{"formula": "diamond cubic silicon", "sg": "Fd-3m, cubic", "case": "defect pair of substitutional Au and a C interstitial", "xc": "DFT-HSE06", "remark": "Au_Si–C_i(+1) can rearrange into a lower defect; Au_Si–C_i can rearrange into a lower defect", "charge-state transition level (+/0) referenced to the VBM [eV]": 0.19, "charge-state transition level (+/0) under the CBM [eV]": 0.96}
{"formula": "rock-salt lead telluride", "case": "Tm substitutional on Pb", "xc": "r2SCAN+rVV10 with HSE06 band edges", "remark": "further charges may be stable; 4f levels left out", "charge-state transition level (+/0) referenced to the VBM [eV]": 1.15, "charge-state transition level (+/0) under the CBM [eV]": 0.00}
{"formula": "La3AgSiS7", "sg": "P63", "case": "Si on S's site, site 6c at 0.09 0.26 0.52", "xc": "r2SCAN with HSE06 band edges", "remark": "further charges may be stable", "charge-state transition level (-/2-) referenced to the VBM [eV]": 2.38, "charge-state transition level (-/2-) under the CBM [eV]": 0.42}
{"formula": "C1 Cl2 N2 Sr2", "sg": "C2/m, monoclinic", "case": "vacant Sr site", "xc": "r2SCAN with HSE06 band edges", "charge-state transition level (-/2-) referenced to the VBM [eV]": 2.13, "charge-state transition level (-/2-) under the CBM [eV]": 3.33}
{"formula": "α-boron suboxide", "case": "F substitutional on O", "xc": "DFT-HSE06", "charge-state transition level (+/0) referenced to the VBM [eV]": 2.50, "charge-state transition level (+/0) under the CBM [eV]": 0.31, "charge-state transition level (0/-) referenced to the VBM [eV]": 2.64, "charge-state transition level (0/-) under the CBM [eV]": 0.17}
{"formula": "B1 Rb1 Se3", "sg": "P21/c, monoclinic", "case": "Sb substitutional on Se, 4e (0.44, 0.68, 0.68)", "xc": "r2SCAN+rVV10 with HSE06 band edges", "charge-state transition level (0/-) referenced to the VBM [eV]": 0.92, "charge-state transition level (0/-) under the CBM [eV]": 1.58}
{"formula": "h-boron nitride", "sg": "P63/mmc, hexagonal", "case": "defect pair of a C substitutional on B and a Mg substitutional on B", "xc": "DFT-r2SCAN", "remark": "C_B–Mg_B(-2) has rearranged away from the named sites", "charge-state transition level (0/2-) referenced to the VBM [eV]": 4.33}
{"formula": "HZO", "sg": "Pc, monoclinic", "case": "defect pair of a Sc substitutional on Hf and a Si substitutional on Hf, ordered arrangement of the alloy atoms", "xc": "DFT-HSE06", "charge-state transition level (0/-) referenced to the VBM [eV]": 1.23, "charge-state transition level (0/-) under the CBM [eV]": 4.35}